First-principles data

rock-salt BaTe in Fm-3m by r2SCAN+rVV10 => bulk modulus K 32 GPa; vs experiment: bulk modulus = 30.5 GPa (rock-salt)
Ag2CdSiTeSe3 in Cm by the study of doping limits (r2SCAN, against HSE06's band edges) => upper limit of the Fermi level under n-type doping, measured down from the CBM 0.38 eV, E_pin(p-type) − E_VBM 0.08 eV, larger of the n-type and p-type doping limits 0.38 eV